DFT results

formula & theory & remark & ΔE for moving the solute from its most stable bulk Cu site to the segregation site (negative = downhill) [eV] \\
\hline
Mn migration along the fcc Cu Σ11 (332)[11̄0] symmetric tilt GB & RPBE & the same calculation in r2SCAN missed its lab check & -0.15 \\